Calculated properties

Crystal	Space group	Case	Functional	Remark	Result
rutile zinc fluoride	P42/mnm, No. 136	(110) facet, 10.0 Å slab	GGA-PBEsol	-	avg. NN distance rNN 1.987 angstrom; separation of the film's two opposite outermost atomic planes 9.214 angstrom; minimum atomic pair distance r_min 1.936 angstrom
ordered Si0.125Ge0.875	P-43m, No. 215	-	GGA-PBEsol	doubtful: the result may have an error that comes from the set-up or the analysis	avg. NN distance rNN 2.426 angstrom
Ni2AuSn intermetallic	Fm-3m, No. 225	(110) facet, 6.5 Å slab	GGA-PBEsol	-	avg. NN distance rNN 2.594 angstrom; separation of the film's two opposite outermost atomic planes 4.556 angstrom; minimum atomic pair distance r_min 2.551 angstrom
Ta3Cu intermetallic	Pm-3m, No. 221	(111) facet, 7.0 Å slab	GGA-PBEsol	-	avg. NN distance rNN 2.776 angstrom; separation of the film's two opposite outermost atomic planes 4.532 angstrom; minimum atomic pair distance r_min 2.762 angstrom
zirconium disulfide (ZrS2)	P21/c, No. 14	(001) facet, 6.2 Å slab	GGA-PBEsol	-	avg. NN distance rNN 2.423 angstrom; separation of the film's two opposite outermost atomic planes 5.575 angstrom; minimum atomic pair distance r_min 2.290 angstrom
AlCu intermetallic	P-6m2, No. 187	(11-20) facet, 12.4 Å slab	GGA-PBEsol	-	avg. NN distance rNN 2.500 angstrom; separation of the film's two opposite outermost atomic planes 11.19 angstrom; minimum atomic pair distance r_min 2.437 angstrom
CuIn2	C2/m	(010) surface, 7.1 Å film	GGA-PBE	-	avg. NN distance rNN 2.613 angstrom; separation of the film's two opposite outermost atomic planes 5.370 angstrom; minimum atomic pair distance r_min 2.560 angstrom
Y3C2Br	P-3m1, No. 164	(11-20) facet, 7.2 Å slab	DFT-LDA	-	avg. NN distance rNN 2.362 angstrom; separation of the film's two opposite outermost atomic planes 5.666 angstrom; minimum atomic pair distance r_min 2.189 angstrom
TiVO4 (titanium vanadium oxide)	Cmmm, No. 65	(010) facet, 13.2 Å slab	GGA-PBE	-	avg. NN distance rNN 1.879 angstrom; separation of the film's two opposite outermost atomic planes 12.50 angstrom; minimum atomic pair distance r_min 1.792 angstrom
Ga2BAs3	P3m1, No. 156	(11-20) facet, 3.9 Å slab	r²SCAN	-	avg. NN distance rNN 2.188 angstrom; separation of the film's two opposite outermost atomic planes 2.668 angstrom; minimum atomic pair distance r_min 1.974 angstrom
Sr2CuO4	I4/mmm	(001) surface, 6.2 Å film	GGA-PBE	-	avg. NN distance rNN 2.138 angstrom; separation of the film's two opposite outermost atomic planes 3.905 angstrom; minimum atomic pair distance r_min 1.952 angstrom
YIn2N3	Immm	(010) surface, 9.7 Å film	GGA-PBE	-	avg. NN distance rNN 2.334 angstrom; separation of the film's two opposite outermost atomic planes 7.243 angstrom; minimum atomic pair distance r_min 2.306 angstrom